r2SCAN+rVV10 gives a Pb substitutional on Mo in rhombohedral MoS2 (remark: this charge state isn't settled) a nearest-neighbor Pb-S distance (charge state 0) of 2.60 Å and an off-centre displacement of the Pb atom at charge 0 of 0.06 Å.